At the hybrid DFT (HSE06) level, A15 AuNb₃ ((111) biaxial strain, ε = -1.5%) shows a wavenumber of the lowest-lying optical phonon at the Brillouin zone centre (negative if imaginary) of 71.34 cm^-1. At the r²SCAN-L level, SrCo2In2 [I4/mmm] shows an electronic density of states near the Fermi level (within about 0.2 eV) of 0.482 states/eV per atom. According to CHGNet 0.3.0 (machine-learned potential), tetragonal Nb₃Ta₂Ti [P4/mmm] (+3% uniaxial deformation along [110]) has a strain energy of 2.304 meV/atom and a uniaxial stress σ (positive in tension) of 1.505 GPa. According to DFT (r2SCAN), tetragonal AuIr₂Ti [P4/mmm] has an in-plane ρ0 × λ (⊥ c) of 9.972 10⁻¹⁶ Ω m² and a ρλ figure of merit for c-axis transport of 12.70 10⁻¹⁶ Ω m².